## ThAsTe [P4/nmm, #129]
r²SCAN+rVV10 results
shear modulus: 38.9 GPa
Young's modulus: 101 GPa
Poisson ratio: 0.29
density: 8.80 g/cm³
hydrostatic bulk modulus: 81.5 GPa
universal anisotropy index: 0.12

## Ru₄PrB₄ [I4₁/acd, #142]
r²SCAN results
shear modulus: 115 GPa
Young's modulus: 299 GPa
Poisson ratio: 0.30
density: 9.12 g/cm³
hydrostatic bulk modulus: 249 GPa
universal anisotropy index: 0.11